Computed values

Within r2SCAN, a (001)-oriented MgRhZn surface (space group I4/mmm, No. 139) (13.6 Å film) is found to have a surface energy of 0.82 J/m2.
Within r2SCAN+SOC, the (110) surface of TiTa2 (space group I4/mmm) (9.3 Å film) is found to have a surface energy of 2.30 J/m2.
Within BEEF-vdW, a (10-10)-oriented Ca<sub>2</sub>MgAg<sub>3</sub> surface (space group P-3m1, No. 164) (4.3 Å film) (remark: doubtful: it includes the strain energy of another functional's geometry) is found to have a surface energy of 0.70 J/m2.
Within PBEsol, the (100) surface of Mn3Ga2Al2 (space group C2/m) (12.1 Å film) is found to have a surface energy of 1.82 J/m2.
Within PBEsol, a (001)-oriented YRh<sub>4</sub>Ge<sub>2</sub> surface (space group P4<sub>2</sub>/mnm, No. 136) (3.8 Å film) is found to have a surface energy of 1.95 J/m2.
The (110) surface of Mg3ZnIn2 (space group P4/mmm) (6.7 Å film) was studied in WC (remark: doubtful: it includes the strain energy of another functional's geometry), where its surface energy equals 0.77 J/m2.
a (100)-oriented WFe<sub>2</sub>Ni surface (space group I-4m2, No. 119) (3.6 Å film) was studied in SevenNet-l3i5 (machine-learned potential), where its surface energy equals 2.40 J/m2.
a (100)-oriented Y<sub>2</sub>HfGa<sub>2</sub> surface (space group P4/mbm, No. 127) (14.5 Å film) was studied in r2SCAN+SOC (remark: doubtful: it includes the strain energy of another functional's geometry), where its surface energy equals 1.75 J/m2.
Within PBEsol, a CePd₂In(10-10) slab (space group P6₃/mmc) (4.0 Å thin film) is found to have a surface energy of 1.56 J/m2.
The (110) surface of Sn3Se4 (space group C2/m) (7.6 Å film) was studied in r2SCAN+D3(BJ)-ATM, where its surface energy equals 0.34 J/m2.
Within PBEsol, a (101)-oriented Hf<sub>4</sub>FeSi surface (space group P4/mcc, No. 124) (8.2 Å film) is found to have a surface energy of 2.16 J/m2.
Within PBEsol, a (10-10)-oriented TiRhAs surface (space group P-62m, No. 189) (16.7 Å film) is found to have a surface energy of 2.17 J/m2.
a (10-11)-oriented GaSb surface (space group R-3m, No. 166) (11.1 Å film) was studied in HSE12s (remark: doubtful: it includes the strain energy of another functional's geometry), where its surface energy equals 0.99 J/m2.
a (110)-oriented tetragonal rutile VO<sub>2</sub> surface (12.8 Å film) was studied in MACE-MPA-0 (machine-learned potential), where its surface energy equals 0.47 J/m2.
The (110) surface of HfS (space group I41md) (13.1 Å film) was studied in LDA (remark: doubtful: it includes the strain energy of another functional's geometry), where its surface energy equals 2.13 J/m2.
a (311)-oriented beta1-Ni<sub>3</sub>Si surface (4.2 Å film) was studied in r2SCAN, where its surface energy equals 2.37 J/m2.
a (100)-oriented BaZrIr surface (space group P4/nmm, No. 129) (7.0 Å film) was studied in PBEsol, where its surface energy equals 1.16 J/m2.
a (10-10)-oriented Ba<sub>2</sub>Ag<sub>3</sub>In<sub>6</sub> surface (space group P-62m, No. 189) (22.3 Å film) was studied in PBEsol, where its surface energy equals 0.67 J/m2.
Within r2SCAN, a (11-20)-oriented TlCrOsO<sub>6</sub> surface (space group P312, No. 149) (7.6 Å film) (remark: doubtful: it includes the strain energy of another functional's geometry) is found to have a surface energy of 0.09 J/m2.
Within PBEsol, a (11-20)-oriented K<sub>3</sub>LaBr<sub>6</sub> surface (space group R-3, No. 148) (8.2 Å film) is found to have a surface energy of 0.14 J/m2.
Within PBEsol, a (001)-oriented WTiO<sub>4</sub> surface (space group P2<sub>1</sub>, No. 4) (15.2 Å film) is found to have a surface energy of 1.65 J/m2.
Within MS-B86bl, a (110)-oriented CsKSiH<sub>6</sub> surface (space group F-43m, No. 216) (5.7 Å film) (remark: doubtful: it includes the strain energy of another functional's geometry) is found to have a surface energy of 0.08 J/m2.
a (11-20)-oriented BaMgPdAl surface (space group R3m, No. 160) (6.7 Å film) was studied in MACE-MPA-0 (machine-learned potential), where its surface energy equals 0.67 J/m2.
Within PET-OMat-S (machine-learned potential), a (010)-oriented Pd<sub>6</sub>Ag<sub>5</sub>Bi surface (space group Cmmm, No. 65) (12.5 Å film) is found to have a surface energy of 1.11 J/m2.